Computed values

Calculations on Gd$_{5}$Fe$_{2}$B$_{6}$(10$\bar{1}$1) (R$\bar{3}$m, No. 166) (outermost layer half a plane of B, subsurface Gd, Gd, 2 B and Fe) with r²SCAN yield an outward displacement of the outermost B atoms relative to the slab centre of -0.27 Å.
With r²SCAN, we obtain for Ti$_{3}$W(20$\bar{3}$) (P2$_{1}$/m, No. 11) (outermost layer Ti$_{3}$W, subsurface Ti$_{3}$W) an outward displacement of the outermost W atoms relative to the slab centre of -0.16 Å.
Calculations on a missing Rb atom (V$_{\mathrm{Rb}}$) in Rb$_{3}$Tl$_{2}$I$_{5}$ (C2/m, No. 12) (Wyck. 4i, x/a = 0.2, y/b = 0, z/c = 0.8) with r²SCAN+rVV10 with HSE06 band edges (remark: further charges may be stable) yield a number of unpaired electrons (q = 0) of 1 and a number of unpaired electrons (q = -1) of 0.00.
Calculations on C incorporated on the O sublattice (C$_{\mathrm{O}}$) in silver metagermanate (P2$_{1}$2$_{1}$2$_{1}$, No. 19) (site 4a: 0.19 0.64 0.71) with r²SCAN with HSE06 band edges yield a ZPL (h⁺ capture at q = 0) of 0.71 eV, a Franck–Condon shift for hole capture at charge 0 of 0.19 eV, an E$_{em}$ (radiative h⁺ capture, initial charge 0) of 0.52 eV and a free-to-bound emission linewidth at 300 K (hole capture in charge state 0) of 0.23 eV.
Calculations on Sr$_{4}$Te$_{3}$Se(121) (P2/c, No. 13) (outermost layer Sr$_{4}$Te$_{3}$Se, subsurface Sr$_{4}$Te$_{3}$Se, from the bulk band edges) with HSE yield an electron affinity (EA) of 2.35 eV.
Calculations on CoPdP(100) (P4/nmm, No. 129) (outermost layer CoPdP, subsurface CoPdP) with r²SCAN yield a tensile surface stress τ averaged over in-plane directions of 1.6 N/m.
With r²SCAN+rVV10, we obtain for carbon (R$\bar{3}$m, No. 166) an interlayer distance in the bulk crystal of 3.35 Å and a minimum interatomic separation between neighbouring layers of 3.35 Å.
With HSE, we obtain for AgPdZr$_{2}$F$_{11}$(100) (C2/m, No. 12) (outermost layer F, subsurface F and 2 F, from the bulk band edges) an electron affinity (EA) of 5.28 eV.